Simulation summary

crystal; case; functional; remark; result
Cl-capped (001) face of silicon with 2×1 periodicity; band of the Ge-Cl stretch of Cl bonded to Ge (one mode per cell) at the reacting site before the step SiCl2(g) + Cl* → SiCl3* (at a surface Ge atom next to Ge), 2.4 nm² cell; r2SCAN+rVV10; -; "average interatomic distance in the bonds that stretch 2.162 Å; interatomic force constant along the bond axis, from the Cartesian Hessian 12.9 eV/Å²"
α-cristobalite SiO2(101) with 4.9 NH2 per nm²; band of the symmetric N-H stretch of NH2 bonded to Hf and Si (one mode per cell) at the reacting site after the step N-H* + HfCl4 → N-HfCl3* + HCl, 1.6 nm² cell; HSE06-D3(BJ); "one of several forms of this termination; the product may have lower forms"; average interatomic distance in the bonds that stretch 1.021 Å